Simulation summary

Eu3Cu2Se4 in R-3m, No. 166 / DFT (r2SCAN) (remark: the magnetic order is undecided) / total magnetic moment per atom: 2.33 Bohr magnetons per atom